| Crystal | Space group | Theory | Remark | Result |
|---|---|---|---|---|
| CaY₂Te₃ | P-3m1, No. 164 | Eliashberg theory (on r2SCAN's linear response, with PBEsol's spin-orbit correction) | - | product of λ and the phonons' mean square energy in r2SCAN, with any correction for spin-orbit coupling 67 meV²; logarithmic mean energy of the phonons that couple in r2SCAN, with any correction for spin-orbit coupling 9.0 meV |
| NbFe₂B₄ | Immm, No. 71 | DFT (r2SCAN) | - | magnetic moment 0.00 μB/atom |
| LuTiO₃ | Pnma, No. 62 | r2SCAN+U | - | density 7.97 g/cm³; energy above competing phases -10 meV/atom |
| chalcopyrite MgSiAs2 | I-42d | the Wannier-Mott model (on r2SCAN's masses and permittivity) | by the Wannier-Mott model | calculated binding energy of the exciton that the optical gap counts 0.03 eV |
| Pb4SnTe5 | R-3m | r2SCAN+rVV10 | - | formation energy -0.45 eV/atom |
| CsPt₂Se₃ | R-3m, No. 166 | hybrid DFT (HSE06) | - | lattice thermal conductivity in its best direction at 300 K by the Boltzmann equation in HSE06 2.75 W/(m K) |
| CaHg₂Bi | I4/mmm, No. 139 | DFT (r2SCAN) | - | density 10.06 g/cm³; energy above competing phases 24 meV/atom; cohesive energy 1.77 eV/atom; states at Fermi level 0.26 per eV per atom |
| pseudobrookite-type Ga₂TiO₅ (011) surface | - | DFT (r2SCAN) | - | surface energy 0.85 J/m2 |